Simulation summary

When a two-dimensional structure of In₂SbI is calculated with PBEsol, the electron effective mass is 0.09 mₑ.
We ran LDA on InScO₃ (space group R3c) (external pressure of 15 GPa) and found that its electron effective mass is 0.42 mₑ.
We ran vdW-DF-cx on Na₂KS₃ (space group Amm2) (+2.25% [100] uniaxial strain) and found that its electron effective mass is 0.52 mₑ.
When ordered In₀.₅Ga₀.₅S (space group P6̄m2) is calculated with PBEsol+D3(BJ)-ATM, the electron effective mass is 0.15 mₑ.
We ran PBE on Pb4SSe2Te (space group R3m) (+0.5% biaxial strain in the (0001) plane) (remark: doubtful) and found that its electron effective mass is 0.13 mₑ.
We ran PBE on ordered Hf₀.₇₅Zr₀.₂₅O₂ (space group P4̄2m) (biaxially strained by -1.5% in the (001) plane) and found that its electron effective mass is 0.98 mₑ.
We ran PBE+D3(BJ) on Al3PAs2 (space group P3m1) and found that its electron effective mass is 0.32 mₑ.
When MgCdZn₂O₄ (space group Pm) is calculated with LDA, the electron effective mass is 0.14 mₑ.
When Sr₂HfTiO₆ (space group P4/mmm) is calculated with TASK (remark: doubtful), the electron effective mass is 0.77 mₑ.
When ordered CdS₀.₆Se₀.₄ (space group R3m) (biaxially strained by +1% in the (0001) plane) is calculated with LDA, the electron effective mass is 0.06 mₑ.
When MgSn₃O₄ (space group P4mm) (cell parameters taken from CdSn₃O₄) is calculated with r²SCAN+D3(BJ), the electron effective mass is 0.44 mₑ.
When zinc-blende GaP is calculated with PBEsol, the electron effective mass is 0.31 mₑ. Experiment gives GaP (F-43m) an electron mass of 0.35 m_e (298 K).
When CuPt-type In₀.₅Ga₀.₅P (biaxially strained by -0.75% in the (0001) plane) is calculated with mBJ, the electron effective mass is 0.15 mₑ. Measurements on In0.5Ga0.5P (partially ordered, R3m) find an electron mass of 0.08 m_e (film, from linear shift of interface free-electron to acceptor line in GaAs/In0.5Ga0.5P heterostructure, magneto-photoluminescence).
We ran LAK on PbCl₂ (space group P4₂/mnm) and found that its electron effective mass is 0.67 mₑ.
We ran WC on Mg2Cd4S3Se3 (space group P3m1) (at 2 GPa) and found that its electron effective mass is 0.13 mₑ.
We ran PBEsol on BeCdSi₂P₄ (space group I4̄) and found that its electron effective mass is 0.33 mₑ.